DFT results

| Compound | System | Theory | Remark | (-1/-2) defect level above the top of the valence band [eV] | (-1/-2) defect level below the bottom of the conduction band [eV] | (-2/-3) defect level above the top of the valence band [eV] | (-2/-3) defect level below the bottom of the conduction band [eV] |
|---|---|---|---|---|---|---|---|
| wurtzite beryllium oxide | Re-for-Be substitution | DD-RSH-CAM | spin-orbit coupling matters here, and is left out; less sure for a partly filled d or f shell; a charge may not be stable; the host's gap may be too wide | 9.23 | 2.43 | 9.30 | 2.36 |